Compound & Case & Functional & Remark & E_CBM - E(0/+) [eV] & E_CBM - E(-/0) [eV] & E(0/+) - E_VBM [eV] & E(-/0) - E_VBM [eV] \\
\hline
N on O's site in amorphous InGaZnO4 (cooled at 270 K/ps) & at an O site originally bonded to Ga at 1.84 Å, Zn at 1.98 Å, Zn at 2.15 Å, In at 2.20 Å & DD-PBE0 & a learned potential made the glass; not checked against measurements, and a related check on crystals missed; a single hole may be bound too weakly; one site in one model & 1.73 & 1.46 & 1.77 & 2.04 \\